formula & system & method & remark & result \\
\hline
α-cristobalite SiO2(101) with 4.9 single Si-OH groups per nm² & reaction O-Ni(acac)* + H2O → O-Ni(OH)* + Hacac (co-reactant's ligand exchange; following O-H* + Ni(acac)2 → O-Ni(acac)* + Hacac; the grafted Ni is bonded to one O and one OH of the surface), 1.63 nm² cell & r2SCAN+rVV10 & this method missed its lab check on barriers; the saddle may be that of another motion & ΔE‡ (from the adsorbed state) 1.81 eV; saddle-point energy relative to the separated reactants 0.89 eV; reverse activation energy from the adsorbed products 0.37 eV; effective energy barrier including the desorption step (largest climb from any state to any later state) 2.48 eV \\
Cl-covered Ge(001)-2×1 & reaction SiH2Cl2(g) + Cl* → H* + SiHCl3(g) (exchange with a surface group; the two bonds swap partners) at a surface Ge atom, 2.56 nm² cell & RPBE//r2SCAN+rVV10 & not checked against measurements & ΔE‡ (from the adsorbed state) 1.89 eV; saddle-point energy relative to the separated reactants 2.13 eV; reverse activation energy from the adsorbed products 1.61 eV; effective energy barrier including the desorption step (largest climb from any state to any later state) 2.13 eV \\
dimerized Si(100)-(2×1) with one terminal Si-I bond per dimer atom & etch step (*Si)2(*SiI)SiI + HF(g) → (*Si)2SiIF + *SiHI (HF breaking the Si-Si dimer bond), 1.18 nm² cell & RPBE//r2SCAN+rVV10 & r2SCAN+rVV10 missed its lab check on barriers; a higher saddle may lie on the way; a lower path may exist; includes the strain of a crowded layer & barrier height ΔE‡ above the adsorbed pre-reaction complex 2.69 eV; relative TS energy (separated reactants = 0) 2.64 eV; energy barrier for the reverse reaction 1.72 eV \\
β-Si3N4(0001) terminated with 6.0 NH2 and 6.0 NH groups per nm² & reaction N-H* + GeF4 → N-GeF3* + HF (first ligand exchange), 1.50 nm² cell & HSE06-D3(BJ)//r2SCAN+rVV10 & r2SCAN+rVV10 missed its lab check on barriers & intrinsic activation energy (adsorbed state to transition state) 0.97 eV; relative energy of the TS (separated reactants = 0) -0.46 eV; reverse activation energy relative to the adsorbed products 0.24 eV; overall Ea (max. rise from any state to a later state, incl. desorption) 0.97 eV \\
GaN(10-10) passivated with a single NH2 on every outermost Ga and a single H on every outermost N & etch step *Ga + *NH2 + HF(g) + NH3(g) → *Ga-F + NH3(g) + NH3(g) (HF turning NH2 into NH3, with NH3 as the proton's relay), 0.99 nm² cell & RPBE//r2SCAN+rVV10 & not checked against measurements; a barrierless path may exist; a higher saddle may lie on the way; the saddle covers only a later part of the step & activation energy barrier with the start of the path taken as zero 0.61 eV; relative TS energy (separated reactants = 0) -0.13 eV; overall Ea (max. rise from any state to a later one, incl. desorption) 0.63 eV \\
clean InAs(110) slab & etch step (*As)2(*AsH)InF → the surface without it + InF(g) (InF leaving; once the site has reacted with 1 HF), 1.57 nm² cell & HSE06-D3(BJ)//r2SCAN+rVV10 & not checked against measurements; it's only for a move to another site; the saddle may be that of another motion & barrier height 2.42 eV; reverse activation energy from the adsorbed products 0.82 eV; overall activation barrier including product desorption (maximum energy increase from any state to a subsequent one) 2.70 eV \\
(000-1) face of 4H-SiC terminated by hydrogen & reaction Cl(g) + H* → HCl(g) (abstraction by a radical) at a surface C atom, 0.98 nm² cell & RPBE//r2SCAN+rVV10 & r2SCAN+rVV10 missed its lab check on barriers; a state is metallic, and so sensitive to the k-mesh; no saddle was found; the surface has already gained unpaired spins & intrinsic activation energy (adsorbed state to transition state) 0.71 eV \\
(0001) surface of α-Al2O3, hydroxylated with 15.3 bridging OH per nm² & reaction O-H* + SiMe(OMe)3 → O-SiMe(OMe)2* + MeOH (first ligand exchange), 1.37 nm² cell & HSE06-D3(BJ)//r2SCAN+rVV10 & r2SCAN+rVV10 missed its lab check on barriers; the saddle may be that of another motion & intrinsic activation energy (adsorbed state to transition state) 0.94 eV; relative energy of the TS (separated reactants = 0) 0.00 eV; reverse activation energy relative to the adsorbed products 1.15 eV; overall Ea (max. rise from any state to a later state, incl. desorption) 0.94 eV \\
bare (110)-oriented rutile SnO2 surface & etch step *SnBr + HBr(g) → *SnBr-Br + H (on 1 O) (HBr splitting its H-Br bond; once the site has reacted with 1 HBr), 1.29 nm² cell & r2SCAN+rVV10 & not checked against measurements; a higher saddle may lie on the way; sensitive to the slab's thickness; the saddle covers only a later part of the step & barrier height ΔE‡ above the adsorbed pre-reaction complex 0.26 eV; relative TS energy (separated reactants = 0) -0.17 eV; overall activation barrier ΔE‡ (largest uphill difference between any state and a subsequent one) 0.26 eV \\
otherwise clean Si0.5Ge0.5(001)(2×1) of an unrelaxed epilayer lattice-locked to silicon, −2.0% biaxial strain & reaction SiHCl* → SiCl* + H* (decomposition of an adsorbed fragment; the group's H moves to a surface Si atom that is two bonds from its site) bridging the two atoms of one dimer (Si and Si), 2.36 nm² cell & rev-vdW-DF2//r2SCAN+rVV10 & r2SCAN+rVV10 missed its lab check on barriers; one random arrangement of the alloy & forward activation energy 1.07 eV; activation energy for the back reaction 1.05 eV \\